Calculated properties

Compound; Symmetry; Method; Result; experiment
PtLaP; P63/mmc, hexagonal; DFT-r2SCAN; average volume per atom 21.2 Å³ per atom; -
Nb3H2; C2/m, monoclinic; DFT-r2SCAN; first-step weight loss due to H2 release 0.72 %; -
Mo2NbO6; P42/mnm, tetragonal; DFT-HSE06; calculated min. direct gap 1.01 eV; -
Al4PbCaO8; Imm2, orthorhombic; DFT-HSE06; "calculated min. direct gap 5.25 eV; calculated band gap with SOC 4.73 eV"; -
Si3P4; I-42m, tetragonal; diffusion Monte Carlo on cohesion (with LDA's fixed nodes, against r2SCAN); DMC correction to E_coh 0.00 eV atom⁻¹; -
Ga2O3 (gallium sesquioxide); Cc, monoclinic; DFT-r2SCAN; calculated Eg 2.70 eV; Ga2O3 (C2/m): band gap 4.8 eV
AuMoTi2; P4/mmm, tetragonal; DFT-r2SCAN; B0 170 GPa; -
β-lithium metagallate; -; DFT-r2SCAN; B0 95 GPa; -